compound & space group & theory & energy relative to the R3m structure [meV/atom] \\
\hline
chalcopyrite GaAlAs2 & I-42d & GFN1-xTB (tight binding) & -6.87 \\